Compound & Symmetry & Case & Method & Remark & Result \\
\hline
Ca3Pd & Pnma & (010) surface, 9.6 Å film & r²SCAN & - & density of states within about 0.2 eV of the Fermi level 0.659 states/eV per atom \\
AlGaZn$_{2}$Ca & #44 & (100) surface, film 10.2 angstroms in thickness & r²SCAN & doubtful & density of states within about 0.2 eV of the Fermi level 0.366 states/eV per atom \\
Al$_{3}$CuTi$_{2}$ & #194 & (10$\bar{1}$0) surface, film 8.9 angstroms in thickness & GGA-PBEsol & - & density of states within about 0.2 eV of the Fermi level 0.919 states/eV per atom; spin polarisation near the Fermi level -12.70 %; largest spin moment on one atom 0.550 μB \\
V$_{2}$PdS$_{2}$Se$_{4}$ & #12 & atomically thin sheet, 2-layer & LDA & - & density of states within about 0.2 eV of the Fermi level 0.290 states/eV per atom \\
Ga$_{2}$ZnAu$_{2}$La & #164 & (11$\bar{2}$0) surface, film 6.6 angstroms in thickness & HSEsol & - & density of states within about 0.2 eV of the Fermi level 0.561 states/eV per atom \\
AuNiTi$_{2}$ & #99 & (110) surface, film 8.9 angstroms in thickness & GGA-PBEsol & - & density of states within about 0.2 eV of the Fermi level 0.796 states/eV per atom \\
half-Heusler BiPdGd & - & (110) surface, film 11.8 angstroms in thickness & PBEsol+U & - & density of states within about 0.2 eV of the Fermi level 0.179 states/eV per atom; spin polarisation near the Fermi level 23.42 %; largest spin moment on one atom 6.929 μB \\
Sr2PdGa10 & I4/mmm & (101) surface, 12.9 Å film & r²SCAN+rVV10 & doubtful & density of states within about 0.2 eV of the Fermi level 0.305 states/eV per atom \\
Ir$_{2}$Mo & #63 & (001) surface, film 10.9 angstroms in thickness & LDA & - & density of states within about 0.2 eV of the Fermi level 0.907 states/eV per atom \\
In$_{2}$GeSTe$_{2}$ & #107 & (100) surface, film 8.4 angstroms in thickness & GGA-PBEsol & doubtful & density of states within about 0.2 eV of the Fermi level 0.247 states/eV per atom \\
Sn$_{4}$AgPd & #123 & (101) surface, film 3.8 angstroms in thickness & r²SCAN & doubtful & density of states within about 0.2 eV of the Fermi level 0.504 states/eV per atom \\
Pt$_{2}$Ti$_{2}$Mg & #127 & (100) surface, film 7.5 angstroms in thickness & HSE & - & density of states within about 0.2 eV of the Fermi level 0.574 states/eV per atom \\
ZnCoRhTi & #216 & (110) surface, film 8.3 angstroms in thickness & r²SCAN+rVV10 & - & density of states within about 0.2 eV of the Fermi level 0.588 states/eV per atom \\
Ir$_{3}$Hf$_{2}$Mg & #123 & (110) surface, film 6.7 angstroms in thickness & MGGAC & doubtful & density of states within about 0.2 eV of the Fermi level 0.528 states/eV per atom \\
NbGeAs & #129 & (100) surface, film 8.9 angstroms in thickness & LDA & - & density of states within about 0.2 eV of the Fermi level 0.548 states/eV per atom \\
Zr$_{2}$Sc$_{3}$N$_{4}$ & #166 & (10$\bar{1}$1) surface, film 8.3 angstroms in thickness & HISS & - & density of states within about 0.2 eV of the Fermi level 0.456 states/eV per atom \\